IrCoHf₂ (#123) was studied in r2SCAN meta-GGA, where its net moment equals 0.40 μB/atom.
Within r2SCAN meta-GGA, the Mössbauer hyperfine parameters of 193Ir in GaIr₂Mg₂ (#71) is found to have an isomer shift against Ir metal (Ir) of 0.92 mm/s.
Within r2SCAN meta-GGA, KYbP₂O₇·2H₂O (#14) is found to have an energy of formation of -2.18 eV/atom.
Al₂ZnLa₈ (#71) was studied in r2SCAN meta-GGA, where its electrons per atom (filled shells, La 5d) equals 2.4, its band centre from the Fermi level (filled shells, La 5d) equals -1.20 eV, its electrons per atom (filled shells, La 4f) equals 0.1, its band centre from the Fermi level (filled shells, La 4f) equals -0.83 eV, its electrons per atom (filled shells, Zn 3d) equals 9.9 and its band centre from the Fermi level (filled shells, Zn 3d) equals -6.91 eV.
Within r2SCAN meta-GGA, VTiAgO₅ (#15) is found to have a distance to the next valence band of 0.10 eV.
C6H8Mn3O10P2 (P21/c) was studied in r2SCAN+rVV10, where its mean Bader charge (Mn) equals 1.57 e, its mean Bader charge (H) equals 0.06 e, its mean Bader charge (C) equals 0.34 e, its mean Bader charge (P) equals 3.65 e and its mean Bader charge (O) equals -1.45 e.
KPbBr3 (Cmcm) was studied in r2SCAN+rVV10, where its volume equals 33.9 Å³/atom.
Within r2SCAN+U, Ti₂NiCaO₆ (#15) is found to have a mean Bader charge (Ca) of 1.66 e, a mean Bader charge (Ni) of 1.33 e, a mean Bader charge (Ti) of 2.30 e and a mean Bader charge (O) of -1.27 e.
Within HSE06 hybrid DFT, C4H12Br4CuN2 (C2/c) is found to have a calculated band gap of 2.09 eV.
La2AgGa7 (P4mm) was studied in r2SCAN meta-GGA, where its states at the Fermi level per eV per atom of its element (La 5d) equals 0.34, its states at the Fermi level per eV per atom of its element (La 4f) equals 0.10, its states at the Fermi level per eV per atom of its element (Ag 4d) equals 0.059, its states at the Fermi level per eV per atom of its element (Ga 4s) equals 0.046 and its states at the Fermi level per eV per atom of its element (Ga 4p) equals 0.17.
MgRh2P (Cmcm) was studied in r2SCAN meta-GGA, where its mean Bader basin volume (Mg) equals 5.4 Å³, its mean Bader basin volume (Rh) equals 18.9 Å³ and its mean Bader basin volume (P) equals 13.6 Å³.
Sn₆Mn₆Tm (#191) was studied in r2SCAN meta-GGA, where its mean Bader basin volume (Tm) equals 16.7 Å³, its mean Bader basin volume (Mn) equals 14.2 Å³ and its mean Bader basin volume (Sn) equals 24.4 Å³.
CsKCoBr4 (P21/m) was studied in r2SCAN+U+rVV10 shifted to the HSE06 gap, where its refractive index at long wavelengths equals 1.73, its electronic permittivity equals 2.99, its refractive index at 589 nm equals 1.76, its birefringence at long wavelengths equals 0.017, its birefringence at 589 nm equals 0.018 and its Abbe number equals 31.
C₁₈H₂₄CuN₁₂O₁₀V₂ (#2) was studied in r2SCAN+rVV10, where its other spins edge below the valence band top equals 0.21 eV and its other spins edge above the conduction band bottom equals 0.94 eV.
Within r2SCAN+U+rVV10 shifted to the HSE06 gap, VKBr₄ (#2) is found to have a calculated onset above band gap of 0.06 eV, an onset of direct absorption at 10 per μm of 3.34 eV, a direct absorption at 589 nm of 0.00 per μm and an efficiency of an ideal solar cell 0.5 μm thick by direct absorption of 12.3 %.
Within r2SCAN+U, K₂NiC₂O₆ (#166) is found to have an electron mass (in the ab plane) of 2.5 m_e and an electron mass (along c) of 16 m_e.